First-principles data

| crystal | symmetry | case | method | remark | result |
|---|---|---|---|---|---|
| NbRuB | Pmma | r2SCAN structure, axes b < c < a | LAK | - | ballistic conductance per unit area across the (111) plane 0.666 ×10¹⁵ S/m² |
| Ca6Ag16N | Im-3m | r2SCAN structure | LAK | - | ballistic conductance per unit area across the (001) plane 0.306 ×10¹⁵ S/m²; ballistic conductance per unit area across the (110) plane 0.297 ×10¹⁵ S/m²; ballistic conductance per unit area across the (111) plane 0.300 ×10¹⁵ S/m² |
| Mg2Ni3Si | R-3m | - | r2SCAN meta-GGA | not checked against measurements | ballistic conductance per unit area across the (0001) plane 0.677 ×10¹⁵ S/m²; ballistic conductance per unit area across the (10-10) plane 0.343 ×10¹⁵ S/m²; ballistic conductance per unit area across the (11-20) plane 0.336 ×10¹⁵ S/m²; ballistic conductance per unit area across the (10-11) plane 0.361 ×10¹⁵ S/m²; direction-averaged specific Sharvin conductance 0.461 ×10¹⁵ S/m² |
| Au | - | - | HSE06 hybrid DFT | not checked against measurements | ballistic conductance per unit area across the (001) plane 0.857 ×10¹⁵ S/m²; ballistic conductance per unit area across the (110) plane 0.899 ×10¹⁵ S/m²; ballistic conductance per unit area across the (111) plane 0.844 ×10¹⁵ S/m²; direction-averaged specific Sharvin conductance 0.875 ×10¹⁵ S/m² |
| ThCr2Si2-type BaRh2As2 | I4/mmm | r2SCAN structure | HSE06 hybrid DFT | - | ballistic conductance per unit area across the (001) plane 0.420 ×10¹⁵ S/m²; ballistic conductance per unit area across the (100) plane 0.438 ×10¹⁵ S/m²; ballistic conductance per unit area across the (110) plane 0.448 ×10¹⁵ S/m²; ballistic conductance per unit area across the (101) plane 0.448 ×10¹⁵ S/m²; ballistic conductance per unit area across the (111) plane 0.454 ×10¹⁵ S/m² |
| AlB2-type NbB₂ | P6/mmm | - | r2SCAN meta-GGA | not checked against measurements | ballistic conductance per unit area across the (0001) plane 1.26 ×10¹⁵ S/m²; ballistic conductance per unit area across the (10-10) plane 1.24 ×10¹⁵ S/m²; ballistic conductance per unit area across the (11-20) plane 1.25 ×10¹⁵ S/m²; ballistic conductance per unit area across the (10-11) plane 1.24 ×10¹⁵ S/m²; direction-averaged specific Sharvin conductance 1.24 ×10¹⁵ S/m² |
| BaCd₂ | Imma | structure optimized with r2SCAN, axes chosen so that c > b > a | LAK | - | ballistic conductance per unit area across the (001) plane 0.241 ×10¹⁵ S/m²; ballistic conductance per unit area across the (100) plane 0.280 ×10¹⁵ S/m²; ballistic conductance per unit area across the (010) plane 0.236 ×10¹⁵ S/m²; ballistic conductance per unit area across the (110) plane 0.276 ×10¹⁵ S/m²; ballistic conductance per unit area across the (101) plane 0.269 ×10¹⁵ S/m²; ballistic conductance per unit area across the (011) plane 0.250 ×10¹⁵ S/m² |
| TaSn₂ | Fddd | structure optimized with r2SCAN, axes chosen so that c > b > a | r2SCAN meta-GGA | - | ballistic conductance per unit area across the (111) plane 0.415 ×10¹⁵ S/m² |